At the MS-PBEl level, a Sb-on-S substitution (SbS) (site 2 of 2) in tetragonal ordered CdS₀.₇₅Te₀.₂₅ (P4̄m2) (sublattice concentration 1/12) (remark: doubtful) shows a total spin magnetic moment of the cell of 0.334 μB and a largest atomic spin magnetic moment of 0.090 μB. At the DFT (r2SCAN) level, Ge substituting for B in SrGa2B2O7 (R32) (1 in 8) shows a total spin magnetic moment of the cell of 1 μB and a largest atomic spin magnetic moment of 0.149 μB. At the r2SCAN+SOC level, Ti substituting for Sc (site 1 of 3) in Sc2S3 (R-3) (1 in 12) shows a total spin magnetic moment of the cell of 0.992 μB, a largest atomic spin magnetic moment of 0.705 μB and a maximum on-site orbital magnetic moment (absolute value) of 0.002 μB. At the DFT (PBEsol) level, a Ge-on-Al substitution (GeAl) in monoclinic AlTiNbO₆ (Cc) (sublattice concentration 1/4) shows a total spin magnetic moment of the cell of 0.998 μB and a largest atomic spin magnetic moment of 0.212 μB. According to hybrid DFT (HSE06), an I-on-Br substitution (IBr) in rhombohedral Na₃SmBr₆ (R3̄) (x_I = 16.7%) has a total spin magnetic moment of the cell of 5 μB and a largest atomic spin magnetic moment of 4.957 μB. At the DFT (PBEsol) level, a neutral O-site vacancy (v_O) (3-fold site) in monoclinic NiVO₄ (C2/c) (36-atom simulation cell) (remark: doubtful) shows a total spin magnetic moment of the cell of 7.995 μB. According to optPBE-vdW, a P-on-O substitution (PO) (next to 4 Gd) in cubic gadolinium zirconate (Fd3̄m) (sublattice concentration 1/28) has a total spin magnetic moment of the cell of 57 μB and a largest atomic spin magnetic moment of 6.785 μB. At the DFT (PBEsol) level, Pt substituting for Pd in VPd3 (Pm-3m) (1 in 24) (remark: doubtful) shows a total spin magnetic moment of the cell of 9.53 μB. At the PBEsol+SOC level, a Mn-on-Cu substitution (MnCu) in cubic copper(I) tetracyanoborate (P4̄3m) (sublattice concentration 1/4) shows a total spin magnetic moment of the cell of 3.999 μB, a largest atomic spin magnetic moment of 3.458 μB and a maximum on-site orbital magnetic moment (absolute value) of 0.025 μB. At the DFT (LDA) level, a neutral Se-site vacancy (VSe) (site 7 of 9) in trigonal Hf₃Zr₂SSe₉ (P3m1) (45-atom simulation cell) (remark: doubtful) shows a total spin magnetic moment of the cell of 0.002 μB and a largest atomic spin magnetic moment of 0.000 μB. At the DFT (LDA) level, a Ti-on-Bi substitution (TiBi) in rhombohedral GeBi₂Te₄ (R3̄m) (sublattice concentration 1/8) shows a total spin magnetic moment of the cell of 1 μB and a largest atomic spin magnetic moment of 0.880 μB. At the PBEsol+D3(BJ) level, a neutral As self-interstitial (Asᵢ) in monoclinic InAl₅As₆ (C2) (48-atom simulation cell) (remark: doubtful: the moment doesn't fit the electron count, so bands are partly filled on this k-mesh) shows a total spin magnetic moment of the cell of 0.687 μB and a largest atomic spin magnetic moment of 0.101 μB. According to DFT (r2SCAN), a Ga-on-Te substitution (GaTe) in α-tellurium dioxide (P4₁2₁2) (sublattice concentration 1/8) has a total spin magnetic moment of the cell of 1 μB and a largest atomic spin magnetic moment of 0.126 μB. At the PBEsol+SOC level, a neutral Zn-site vacancy (VZn) in tetragonal Mg₂CdZnO₄ (P4̄m2) (32-atom simulation cell) shows a total spin magnetic moment of the cell of 1.997 μB, a largest atomic spin magnetic moment of 0.378 μB and a maximum on-site orbital magnetic moment (absolute value) of 0.001 μB. According to rVV10, a Te-on-I substitution (TeI) in monoclinic AlICl₆ (P2₁) (sublattice concentration 1/6) has a total spin magnetic moment of the cell of 1 μB and a largest atomic spin magnetic moment of 0.319 μB. According to AM05, a Sb-on-W substitution (SbW) in hexagonal MnWN₂ (P6₃/mmc) (sublattice concentration 1/8) (remark: doubtful) has a total spin magnetic moment of the cell of 18.59 μB. According to TASK, a W-on-Fe substitution (WFe) (8-fold site) in triclinic Fe₃Al₂Si₃ (P1̄) (sublattice concentration 1/12) (remark: doubtful) has a total spin magnetic moment of the cell of 1.926 μB and a largest atomic spin magnetic moment of 1.714 μB. According to r2SCAN+D3(BJ)-ATM, a Sb-on-Se substitution (SbSe) in tetragonal AgCd₂GaSe₄ (I4̄2m) (sublattice concentration 1/16) has a total spin magnetic moment of the cell of 1 μB and a largest atomic spin magnetic moment of 0.251 μB. According to mBEEF, Ag substituting for Si in SiC2N4 (Pn-3m) (1 in 4) has a total spin magnetic moment of the cell of 1 μB and a largest atomic spin magnetic moment of 0.127 μB. According to r2SCAN+rVV10, Br substituting for Se in a sheet of Mo2S2SeTe (1 in 6) has a total spin magnetic moment of the cell of 1 μB and a largest atomic spin magnetic moment of 0.429 μB. According to optB86b-vdW+U, a Gd-on-Ba substitution (GdBa) in cubic barium tin oxide (Pm3̄m) (x_Gd = 25%) (remark: doubtful) has a total spin magnetic moment of the cell of 6.959 μB and a largest atomic spin magnetic moment of 6.852 μB. According to AM05, a Re-on-Mg substitution (ReMg) in chalcopyrite magnesium silicon phosphide (sublattice concentration 1/16) has a total spin magnetic moment of the cell of 0.998 μB and a largest atomic spin magnetic moment of 0.401 μB. At the DFT (r2SCAN) level, a S-on-O substitution (SO) (site 3 of 3) in huntite-type LaFe₃B₄O₁₂ (x_S = 4.17%) (remark: not the ground state) shows a total spin magnetic moment of the cell of 30 μB and a largest atomic spin magnetic moment of 4.092 μB. According to SCAN+rVV10, a P-on-S substitution (PS) in monoclinic Ag₂Al₂SSe₃ (C2) (sublattice concentration 1/4) has a total spin magnetic moment of the cell of 1 μB and a largest atomic spin magnetic moment of 0.236 μB.